Computed values

monoclinic HfO$_2$ [No. 14], substitutional tungsten on the hafnium site (W$_{Hf}$), charge +1, spin 1/2, about C1 symmetry, nucleus: W with 7 O at 1.91 to 2.21 Å, part of the defect and with the most spin | PBEsol on HSE06 geometries (remark: transition-metal guests' couplings missed their lab check; much of the isotropic part may be the PAW potential's error; the PAW potential made test molecules' isotropic parts too large; the orbital term is left out, and may be large; the isotropic part lacks core polarization) | tungsten-183 isotropic HFCC: -109 MHz
Ga1 In1 O4 Zn1 [No. 10], vacancy-tungsten pair (V$_{In}$–W$_{In}$), Ga and Zn ordered in rows, charge +2, spin 1, on the In site with 6 O at a mean 2.19 Å and the In site with 6 O at a mean 2.19 Å, about C2 symmetry, nucleus: W with 6 O at 1.80 to 2.07 Å, part of the defect, 5.2 Å from the atom with the most spin | hybrid DFT (HSE06) (remark: transition-metal guests' couplings missed their lab check; the PAW potential made test molecules' isotropic parts too large; the isotropic part lacks core polarization; in a test radical the isotropic part was over 25% off the all-electron value) | tungsten-183 isotropic HFCC: 0.00 MHz